DFT results

Crystal & System & Functional & Remark & Result \\
\hline
gas-phase reaction TiMe4 → TiMe3 + Me & - & a collision-limit estimate on r2SCAN-D4//PBE0-D3(BJ) & not checked against measurements & upper limit of log10 k∞ (k∞ in s⁻¹) at 200 °C -10.3; upper limit of log10 k∞ (k∞ in s⁻¹) at 300 °C -5.3; upper limit of log10 k∞ (k∞ in s⁻¹) at 400 °C -1.7 \\
isolated slab with 6 metal-atom layers built from bulk ferroelectric Pca21 HfO$_2$ in the (001) orientation & polar along c, 1×2 in-plane supercell, 2 ion pairs adsorbed (OH⁻ on the positive side, H⁺ on the negative side), 1 substitutional barium on hafnium sites and 1 oxygen vacancy per 52 Å² supercell, dopants in the cation plane nearest the negative polar surface & r2SCAN+rVV10 & not checked against measurements; sensitive to the arrangement of H & vacuum-level step change ΔΔE_vac (doped minus undoped, positive minus negative side of the polarisation) -0.57 eV \\
cubic yttria & yttrium vacancy (VY), charge 0, spin 1/2, on the Y site with 6 O at a mean 2.28 Å, about C2 symmetry, nucleus: Y with 6 O at 2.16 to 2.57 Å, 2.57 Å from the atom with the most spin, mean of 2 alike & HSE06 & - & atomic spin population (Voronoi partitioning) -0.001 electrons; N$_d$↑ − N$_d$↓ in the atom's PAW sphere -0.001 electrons \\
reaction Ru(dmbd)(CO)3* + O* → Ru(dmbd)(CO)2* + CO2* on Ru(0001) & dmbd: 2,3-dimethylbutadiene & harmonic transition-state theory on optB88-vdW//rev-vdW-DF2 & the same calculation in rev-vdW-DF2 missed its lab check on barriers; a ligand is bound by another atom than usual; only an estimate, as no saddle converged & log10(k$_f$/s⁻¹) at 200 °C, per site at unit coverages -6.2; log10(k$_f$/s⁻¹) at 300 °C, per site at unit coverages -2.6; log10(k$_f$/s⁻¹) at 400 °C, per site at unit coverages -0.2 \\
the reaction SiF3N(CH3)2* → SiF2N(CH3)2* + F* on Si-terminated TaSi2(10-12) & - & rev-vdW-DF2 & not checked against measurements & ΔE$_{rxn}$ (species adsorbed separately) -0.78 eV \\
Si(100)-(2×1) with F-saturated dimers (1 F on each dimer Si) & one impact of a neutral 15 eV Ar atom, incident along the normal, aimed at a point 0.1 Å from the highest Si atom, on a line that passes 0.59 Å from F 1.5 Å above the top and 0.10 Å from Si at the top, slab at 0 K, at the moment of the greatest force on the projectile & RPBE on r2SCAN geometries & not checked against measurements; one trajectory, not a mean & P.E. w.r.t. the resting slab and a non-interacting projectile 5.51 eV \\
amorphous oxide with a metal composition of In:Ga:Zn = 2:2:1 & O atom (bonded to 2 In and 1 Ga at 1.83 to 2.21 Å), defect-free, melt-quenched sample 2 & r2SCAN with semicore states & such values missed their lab check; a learned potential made the glass & NQCC C_Q for ¹⁷O 5.38 MHz \\
antipolar Pbca phase of HfO$_2$ with Ga and Nb substituted on 12.5% and 12.5% of the cation sites, respectively & cell and ions relaxed to zero stress, single Hf$_{24}$Ga$_4$Nb$_4$O$_{64}$ SQS cell & LDA & not checked against measurements & min(a$_{pc}$, b$_{pc}$, c$_{pc}$) 4.904 angstrom; middle pseudocubic lattice parameter 4.965 angstrom; largest pseudocubic lattice parameter 5.129 angstrom \\
reaction Rh(acac)3* → Rh(acac)2* + acac* on Rh(111) precovered with 2.5 CH3 per nm² & 1.57 nm² cell, acac: acetylacetonate & rev-vdW-DF2 & this method missed its lab check on clean surfaces' barriers; the layer rearranges into a higher form than its reference, and a lower one may exist; the search may have missed a lower arrangement of the layer; DFT didn't follow the whole path; the saddle is mainly another motion than the bond's breaking; the clean surface's value is doubtful & transition-state destabilization relative to the clean surface, both energies referenced to the gas (positive = less stable) 0.45 eV \\
gas-phase electron-impact dissociative ionization e + MoO$_2$F$_2$ → MoOF$_2$⁺ + O + 2e & - & r2SCAN-D4//ωB97X-D3(BJ) & not checked against measurements & thermochemical reaction threshold ΔE(0 K) 16.01 eV \\
sinoite (disilicon dinitride oxide) & nitrogen-on-oxygen antisite (NO), charge 0, spin 1/2, about Cs symmetry, nucleus: Si with 1 O at 1.62 Å and 3 N at 1.72 to 1.73 Å, 3.14 Å from the atom with the most spin, mean of 2 alike & r2SCAN on HSE06 geometries & - & atomic spin population (Voronoi partitioning) 0.000 electrons \\
loss of one H atom from adsorbed SiHI$_3$ to the Cu(111) surface, leaving SiI$_3$* and H* & - & r2SCAN+rVV10//rev-vdW-DF2 & not checked against measurements & ΔE$_{rxn}$ (species adsorbed separately) -1.20 eV \\
gas-phase reaction Ti(MeCp)(OiPr)3 → Ti(MeCp)(OH)(OiPr)2 + propene & - & ωB97M-V//PBE0-D3(BJ) & not checked against measurements & enthalpy of activation at 298 K (one step) 248.9 kJ/mol; one-step free-energy barrier, ΔG‡, at T = 298 K and p = 1 bar 250 kJ/mol; one-step free-energy barrier, ΔG‡, at T = 500 K and p = 1 bar 251 kJ/mol; one-step free-energy barrier, ΔG‡, at T = 700 K and p = 1 bar 251 kJ/mol \\
amorphous oxide with a metal composition of In:Ga:Zn = 3:2:1 & Zn atom (bonded to 5 O; 3.98 Å from the defect) at an O vacancy holding one H (charge -1; as H on metal; the missing O was bonded to 3 In and 1 Ga; nearest metals Ga at 1.6 Å, In at 1.7 Å, In at 2.3 Å, In at 2.5 Å and Ga at 3.7 Å) & r2SCAN & such values missed their lab check; a learned potential made the glass; it may ionize in a larger cell; metals trap two of the electrons, and in HSE06 such forms are almost never as stable as charge +1 & ⁶⁷Zn C_Q -23.9 MHz; EFG tensor asymmetry 0.65 \\
gas-phase reaction Rh(Me-amd)(CO)2 → Rh(Me-amd)(CO) + CO & Me-amd: N,N'-dimethylacetamidinate & optB88-vdW//PBE0-D3(BJ) & not checked against measurements & Δ$_r$H(298 K) 226.8 kJ/mol \\
an extra O atom in amorphous Ta36Si14N50 & in one cell, at the most stable site, with nearby atoms Ta 2.10, Ta 2.12, Ta 2.13, N 2.36, Ta 2.42 Å away, without zero-point energy & PBEsol on rescaled r2SCAN geometries & not checked against measurements; the glass itself settled at a site, which makes this unsure; a cell of the glass isn't fully settled; a learned potential made the glass & E$_{sol}$ (most stable site, per atom, vs. triplet O$_2$ gas) -3.90 eV \\